DFT results

r2SCAN run on hexagonal ThCo2Ga3 (P6/mmm, no. 191) finished: magnetic moment per atom = 0.00 μB/atom
r2SCAN+D4 run on orthorhombic GeTe (Pnma, no. 62) finished: magnetic moment per atom = 0.00 μB/atom
r2SCAN+U run on Ca5VO6 (C2/m) finished: magnetic moment per atom = 0.00 μB/atom
r2SCAN run on cubic Co2CrGa (Fm-3m, no. 225) finished: magnetic moment per atom = 0.78 μB/atom [experiment: saturation moment per atom 0.752 μB (L2_1 Heusler)]
r2SCAN run on cubic MnNi4Al3 (Im-3m, no. 229) finished: magnetic moment per atom = 0.00 μB/atom
r2SCAN run on monoclinic Nb3Te4S2 (C2/m, no. 12) finished: magnetic moment per atom = 0.00 μB/atom
HSE06 run on 1T-Li2NiO2 (remark: the magnetic order is undecided) finished: magnetic moment per atom = 0.00 μB/atom
r2SCAN run on InNb3O9 (P21) finished: magnetic moment per atom = 0.00 μB/atom
PBE0 run on orthorhombic YScO3 (Ibca, no. 73) finished: magnetic moment per atom = 0.00 μB/atom
r2SCAN run on TiNb3S6 (P6322) (remark: the magnetic order is undecided) finished: magnetic moment per atom = 0.10 μB/atom
r2SCAN run on Rb2PbO3 (Pnma) finished: magnetic moment per atom = 0.00 μB/atom
PBEsol run on Li6Au (Cmcm) finished: magnetic moment per atom = 0.00 μB/atom
r2SCAN+rVV10 run on Bi3PS2 (C2/c) finished: magnetic moment per atom = 0.00 μB/atom
r2SCAN+rVV10 run on Tl3AgTe2 (P21/c) finished: magnetic moment per atom = 0.00 μB/atom
r2SCAN run on hexagonal Sc2O2Se (P63/mmc, no. 194) finished: magnetic moment per atom = 0.00 μB/atom
r2SCAN+rVV10 run on rhombohedral SrSn3Te4 (R-3m, no. 166) finished: magnetic moment per atom = 0.00 μB/atom